Computed values

Ca2NI (No. 194), under biaxial strain of +1% in the (10-10) plane by B3LYP -> calculated energy gap 3.87 eV
HfPt4Se9Te (No. 156), under biaxial strain of +2.4% in the (0001) plane by HSE06+D3(BJ) -> calculated energy gap 0.00 eV
NbTiB4 (No. 191), in the unit cell of ZrTiB4 by HSEsol+SOC -> calculated energy gap 0.00 eV
MgVI4 (No. 166), +3.6% axial strain in the [11-20] direction by r²SCAN+D3(BJ) -> calculated energy gap 2.09 eV
pyrite-type PbO2 by HSE06 -> calculated energy gap 0.00 eV; vs experiment: PbO2 (β, P42/mnm): optical gap 1.7 eV
Pd7Li (Fm-3m) by HISS+SOC -> calculated energy gap 0.00 eV
MnNiPdO6 (No. 149) by HISS -> calculated energy gap 3.02 eV
HgCd3STe3 (No. 160) by rev-vdW-DF2 -> calculated energy gap 0.00 eV